Simulation summary

MoCo2 (space group Fd-3m, cubic) by GGA-PBE → density of states N(E) averaged over approximately E_F ± 0.2 eV 1.531 states/eV per atom
TiSe2 (titanium diselenide), sheet, +1.5% biaxial strain in its plane by GGA-PBE → density of states N(E) averaged over approximately E_F ± 0.2 eV 0.268 states/eV per atom
YHF (space group F-43m), on the lattice of ScHF by DFT-LDA → density of states N(E) averaged over approximately E_F ± 0.2 eV 0.327 states/eV per atom, Fermi velocity averaged over the Fermi surface 5.162 10⁵ m/s
Sn2Si3CGe4 (space group R3m, rhombohedral), +3% biaxial strain in the (0001) plane, other dimensions held by GGA-PBEsol → density of states N(E) averaged over approximately E_F ± 0.2 eV 0.093 states/eV per atom, E_strained − E_unstrained 21.01 meV per atom, mean in-plane stress (negative in compression) 4.843 GPa